Calculated properties

We ran r²SCAN+rVV10 on amorphous P₂O₅/Al₂O₃-doped SiO₂ (8.4 mol% P₂O₅ and 3.4 mol% Al₂O₃) (remark: a learned potential made the glass; the cells have voids) and found that its k_min(300 K) in the Cahill-Pohl model is 1.0 W/mK, its κ_min (Cahill-Pohl, high-T limit) is 1.2 W/mK, its longitudinal speed of sound is 5.88 km/s and its shear wave velocity is 3.48 km/s.